First-principles data

[r2SCAN+U] brownmillerite (Ca2FeAlO5): mean Ca on-site force constant = 125 N/m, mean Fe on-site force constant = 277 N/m, mean Al on-site force constant = 440 N/m, mean O on-site force constant = 205 N/m
[r2SCAN+SOC] 2H-PbI2, conduction-band electrons: thermopower at 300 K for a doping level of 1e+18 cm⁻³ = -408 uV/K, thermopower at 300 K for a doping level of 1e+19 cm⁻³ = -220 uV/K, thermopower at 300 K for a doping level of 1e+20 cm⁻³ = -85 uV/K, thermopower at 300 K for a doping level of 1e+21 cm⁻³ = -20 uV/K
[r2SCAN+U+rVV10] K2WBr6 in I4/m: largest phonon frequency in the Brillouin zone = 235 cm^-1, highest LO phonon frequency at Γ = 233 cm^-1, phonon band centre = 106 cm^-1, ΘD from the first moment of the phonon DOS = 203 K, largest phonon DOS gap = 37 cm^-1, E_ZPE = 19.7 meV per atom
[HSE06+SOC] Ag2CdSiTe2Se2 in C2, holes: (PF/τ)_max (300 K, abs(S) ≥ 100 μV/K) = 14 ×10¹⁰ W/(m K² s)